compound  system  method  remark  result
Mo(C$_{6}$H$_{6}$)(CO)$_{3}$ + 1,3-CHD thermal ALD of Mo on an Mo(110) substrate  doses: 10 Pa for 2 s then 100 Pa for 10 s, with 5 s purges, chd: 1,3-cyclohexadiene  a mean-field microkinetic model on optB88-vdW//rev-vdW-DF2 (worse than guessing on published processes)  this model missed its lab check; the model has no sink for the precursor's carbon, so any that stays limits growth; unlimited, CVD-like growth from an endless supply of gas, with solid C favoured; the precursor alone deposits more if its residues can form a compound; not yet steady  net GPC (Mo, 400 °C) 0.79 atoms/nm²
thermal ALD of Mo$_{5}$Si$_{3}$ on Si-terminated Mo$_{5}$Si$_{3}$(110) using Mo(N(CH$_{3}$)$_{2}$)4 followed by SiH$_{4}$ and then H$_{2}$  doses: 10 Pa for 2 s then 100 Pa for 10 s then 100 Pa for 10 s, with 5 s purges  a mean-field microkinetic model on optB88-vdW//rev-vdW-DF2 (worse than guessing on published processes)  this model missed its lab check; growth from the precursor alone may be false; the model has no sink for the precursor's carbon, so any that stays limits growth; no growth of Mo5Si3, with solid Si3N4 favoured; that may be false, as this functional puts deposition too far uphill  net GPC (Mo, 100 °C) 0.00 atoms/nm²; net GPC (Si, 100 °C) 0.00 atoms/nm²
thermal MoF$_{5}$/SiH$_{2}$I$_{2}$ ALD of MoSi$_{2}$ on tetragonal MoSi$_{2}$(110) with Mo/Si termination  doses: 10 Pa for 2 s then 100 Pa for 10 s, with 5 s purges  a mean-field microkinetic model on r²SCAN+rVV10//rev-vdW-DF2 (worse than guessing on published processes)  this model missed its lab check; growth from the precursor alone may be false; some by-products' volatility is assumed; self-limited growth; the amount may depend on the film's assumed reach  net GPC (Mo, 400 °C) 4.3 atoms/nm²; net GPC (Si, 400 °C) 8.6 atoms/nm²